{"compound": "a-SiO₂ with 4.1 OH/nm²", "system": "reaction O-H* + SiMe2(NMe2)2 → O-SiMe2(NMe2)* + HNMe2 (first ligand exchange), periodic surface cell, 1.45 nm²", "method": "HSE06-D3(BJ)//r2SCAN+rVV10", "remark": "r2SCAN+rVV10 missed its lab check on barriers; a higher saddle may lie on the way; one patch of a glass that a learned potential made; the saddle covers only a later part of the step", "energy barrier measured from the start of the path [eV]": 0.67, "transition-state energy relative to the separated reactants [eV]": -0.68}
{"compound": "amorphous In-Ga-Zn oxide (In:Ga:Zn = 5:1:3)", "system": "In atom (with a share of the trapped electrons; neighbours O at 2.15, 2.19, 2.23 and 2.34 Å; nearest metal Zn at 2.61 Å; 3.88 Å from the defect) at interstitial H (charge -1; as a hydroxyl; nearest metals Zn at 2.3 Å, Zn at 2.6 Å, Zn at 2.6 Å, In at 2.7 Å and Ga at 3.0 Å)", "method": "r²SCAN", "remark": "such values missed their lab check, which had only other elements; a learned potential made the glass; it may ionize in a larger cell; metals trap two of the electrons, and in HSE06 such forms are almost never as stable as charge +1", "indium-115 quadrupolar coupling C_Q [MHz]": -185, "EFG tensor asymmetry": 0.19}
{"compound": "the gas-phase dissociation CBr3 → CBr2 + Br", "method": "PBE0-D3(BJ)//ωB97X-D3(BJ)", "remark": "not checked against measurements", "bond dissociation energy at 0 K [eV]": 2.52}
{"compound": "the gas-phase reaction Al(N(CH3)2)F2 → Al(N(CH3)2)F + F", "method": "a collision-limit estimate on ωB97M(2)//PBE0-D3(BJ) with Lindemann falloff", "remark": "not checked against measurements", "log10 of the upper limit to the rate constant in s⁻¹ at 300 °C in 100 Pa of N₂": -41.5}
{"compound": "(111) Ni1 Si2 surface", "system": "cubic fluorite, unreconstructed (1×1) terrace with a complete Si-Ni-Si sandwich outermost", "method": "PBEsol", "remark": "not checked against measurements", "electron work function [eV]": 4.6}
{"compound": "freestanding (100)-oriented tetragonal Hf₀.₅Zr₀.₅O₂ (P42/nmc) thin film with a thickness of 8 cation layers", "system": "indices defined for lattice constants 3.6, 3.6, 5.2 Å, hafnium and zirconium occupying alternate planes, double-sided adsorption with 2 H₂O per side in a 37 Å² cell", "method": "r2SCAN on r2SCAN+rVV10 geometries", "remark": "the same calculation in r2SCAN+rVV10 missed its lab check", "surface energy per unit area (mean of both faces, relative to the crystal and free H2O at 0 K) [J/m^2]": 0.1}
{"compound": "dissociative electron ionisation of an isolated LaOF molecule giving neutral LaF, O⁺ and 2 outgoing electrons", "method": "r2SCAN-D4//ωB97X-D3(BJ)", "remark": "not checked against measurements", "Eth (thermochemical, 0 K) [eV]": 21.04}
{"compound": "clean (0001)-oriented α-Al₂O₃ surface", "system": "surface Al atom (bonded to 5 O; 1.5 Å below the adsorbate-free surface's top heavy atom) beside reacted CF2 (split into CF (on Al and O) and F (on Al)), adsorbed at an areal density of 0.73/nm²", "method": "HSE06 ΔSCF on r2SCAN+rVV10 geometries", "remark": "its lab check passed, but had no case like this; other products may be lower", "ΔBE(Al 2p3/2) vs. the substrate peak [eV]": 0.34}
{"compound": "aqueous equilibrium [MoO3(OH)]⁻ + C9H7NO ⇌ [MoO3(C9H6NO)(H2O)]⁻", "system": "ligand, in any protonation state: 8-hydroxyquinolinate", "method": "r2SCAN-D4/SMD//B3LYP-D4 with 12 explicit outer waters", "remark": "not checked against measurements, and ωB97M-V/SMD's mean absolute error on binding constants is 1.8 log units", "logarithm of the equilibrium constant (log_10 K) at 25 °C": 5.1}
{"compound": "low-density a-InGaZnO₄ model with ρ = 4.75 g·cm⁻³", "system": "Zn atom (bonded to 4 O at 1.89 to 2.12 Å), quenched, defect-free, sample ID 1", "method": "r²SCAN", "remark": "such values missed their lab check; a learned potential made the glass", "⁶⁷Zn quadrupole coupling constant (C_Q) [MHz]": 24.1, "EFG tensor asymmetry": 0.66}
{"compound": "an isolated pair of neutral Te and Os atoms", "system": "lowest electronic state found, relative to the separate atoms", "method": "scalar-relativistic LDA", "remark": "not checked against measurements", "V(r = 0.4 Å) [eV]": 8494.5, "V(r = 0.45 Å) [eV]": 5893.0, "V(r = 0.5 Å) [eV]": 4227.8, "V(r = 0.6 Å) [eV]": 2332.7, "V(r = 0.7 Å) [eV]": 1338.3, "V(r = 0.8 Å) [eV]": 790.2}
{"compound": "AuAl", "space_group": "P21/m", "system": "Cl on Al's site, the 2e Al site whose nearest neighbor is Au at 2.61 Å, cell with β = 92°", "method": "PBEsol", "remark": "not checked against measurements", "relative formation energy of Cl (most stable site = 0) under extreme Au-rich conditions, at which a native defect forms at no energy cost [eV]": 0.20, "relative formation energy of Cl (most stable site = 0) under extreme Al-rich conditions, at which a native defect forms at no energy cost [eV]": 2.12, "relative formation energy of Cl (most stable site = 0) at chemical potentials midway between the two limits [eV]": 1.16}
{"compound": "amorphous indium zinc oxide with an atomic In:Zn ratio of 5:1", "system": "In atom (neighbours O at 2.07, 2.11, 2.11, 2.18, 2.40 and 2.44 Å; nearest metal In at 3.12 Å; 4.98 Å from the defect) at an O vacancy holding one H (charge 0; as H on metal; the missing O was bonded to 3 In and 1 Zn; nearest metals Zn at 2.1 Å, In at 2.1 Å, In at 2.2 Å, In at 2.4 Å and In at 3.4 Å)", "method": "HSE06 on r2SCAN geometries", "remark": "a learned potential made the glass; it may ionize in a larger cell; this form is never the stable one in HSE06", "s-channel spin population in the atom's projector augmented-wave sphere [electrons]": 0.002, "np↑ − np↓ within the atomic PAW sphere [electrons]": 0.001, "local d spin magnetization in the PAW sphere [electrons]": 0.000}
{"compound": "O-deficient site (V_O) with added H close to the a-HfO₂/a-In₃GaZn₂O₈ interface", "system": "in the amorphous In₃GaZn₂O₈, 2.9 Å away from interface 1", "method": "r²SCAN", "remark": "one site in one model; includes a wider rearrangement of the stack; a lower structure may be missing; the passivant doesn't stay bonded at the defect; its depth differs with its charge; not checked against measurements", "reaction energy of passivation with H₂ as the atomic reservoir, EF at midgap of amorphous In₃GaZn₂O₈ (negative if exothermic) [eV]": -1.19}
{"compound": "amorphous In-Ga-Zn-O (In:Ga:Zn = 1:1:4)", "system": "O atom (bonded to 2 In and 1 Zn; 2.86 Å from the defect) at an O vacancy (charge 0; the missing O was bonded to 1 In, 1 Ga and 2 Zn; nearest metals Ga at 1.6 Å, Zn at 1.7 Å, In at 2.4 Å, Zn at 2.6 Å and Zn at 3.3 Å)", "method": "LAK on r2SCAN geometries", "remark": "such values missed their lab check; a learned potential made the glass", "nuclear quadrupole coupling constant C_Q of ¹⁷O [MHz]": 4.85}
{"compound": "dissociation of adsorbed SiHOC(CH₃)(CHC(CH₃)(O)) into acac* and SiH* on Mo(110)", "system": "acac: acetylacetonate", "method": "RPBE//rev-vdW-DF2", "Ea from the adsorbed reactant [eV]": 0.01}
{"compound": "Si(100)-(2×1):H, one H per surface dimer atom", "system": "reaction Si-H* + Hf(NEtMe)4 → Si-NEtMe* + HfH(NEtMe)3 (ligand's swap with surface hydrogen), periodic surface cell, 1.18 nm²", "method": "HSE06-D3(BJ)//r2SCAN+rVV10", "remark": "not checked against measurements", "precursor-state adsorption energy before reaction (negative = bound) [eV]": -1.01, "reaction energy with both reactants and products at infinite separation [eV]": 0.33, "energy of the adsorbed products relative to the separated reactants, before desorption [eV]": -0.67, "energy needed to release the adsorbed product into the gas phase [eV]": 1.00}
{"compound": "bixbyite Y₂O₃", "system": "v(O)-mediated Cl(O) diffusion, path: the lowest for long-range travel, charge +3", "method": "r²SCAN", "remark": "a rival form or path lies close; not checked against measurements", "lowest eigenvalue of the saddle-point elastic dipole tensor relative to the orientation-averaged ground state (positive for lattice expansion) [eV]": -1.3, "intermediate principal component of the activation elastic dipole, saddle point minus orientation-averaged ground state (positive if it expands the crystal) [eV]": 3.8, "maximum eigenvalue of the elastic dipole difference P_saddle − ⟨Pgs⟩, with ⟨ ⟩ the average over orientations (positive = expansive) [eV]": 12.6}
{"compound": "hydroxylated monoclinic ZrO2(-111), with 4.5 bridging OH per nm²", "system": "surface Zr atom (bonded to 7 O; 1.2 Å below the surface's top heavy atom; one of 3 alike)", "method": "r2SCAN+rVV10", "d_min(Zr–O) [angstrom]": 2.07, "max. Zr-O bond distance [angstrom]": 2.36}
{"compound": "wurtzite GaN", "system": "Li(Ga) center, charge state -2, free-carrier scattering neglected, defect concentration 1 × 10²⁰ cm⁻³, directionally averaged", "method": "HSE06 (partly with r2SCAN force constants) + T-matrix and Boltzmann transport", "remark": "the same calculation in r2SCAN missed its lab check on dopants that give free carriers; the defect's scattering is probably a little low", "suppression of the phonon thermal conductivity at 300 K [%]": 43, "thermal resistivity increment ΔW (300 K) [m K/kW]": 3.2}
{"compound": "one Sc atom on free-standing monolayer 1H-WSe2 with two Se vacancies, one in each face and as close as they can be", "system": "where it lands, in a periodic sheet of 79 atoms", "method": "HSE06+rVV10 on r2SCAN+rVV10 geometries", "top filled electronic level, measured from the vacuum level on the side where the atom sits [eV]": -4.75, "lowest unoccupied level relative to vacuum on the atom side [eV]": -3.60}
{"compound": "cubic Ru1 Si1", "space_group": "Pm-3m, no. 221", "system": "V_Ru–B complex, B next to 2 Si and 4 Ru, host Si displaced off the lattice sites, including the vacancy's formation, B taken from α-rhombohedral B, removed Ru referred to the pure element", "method": "r²SCAN", "remark": "not checked against measurements", "energy of solution ΔE_sol (ZPE not included) [eV]": 4.07}
{"compound": "CO on mono-Cl-terminated Ge(100)-(2×1), both dimer atoms carrying one Cl each", "system": "molecularly adsorbed at 0.78 per nm²", "method": "r2SCAN+rVV10", "Bader net charge on the adsorbed molecule or its fragments [e]": 0.00, "ΔE_vac on adsorption [eV]": -0.01}
{"compound": "the aqueous conversion of [In(HO2)(H2O)5]²⁺ (octahedral, singlet, ligand bound by 1 O, protonated at O) to [In(HO2)(H2O)6]²⁺ (capped octahedral, singlet, ligand bound by 1 O, protonated at O)", "system": "balanced by liquid water; ligand, in any protonation state: peroxide", "method": "r2SCAN-D4/SMD//B3LYP-D4 with no outer waters", "remark": "not checked against measurements", "standard Gibbs free energy change at 25 °C [kJ/mol]": 9.6}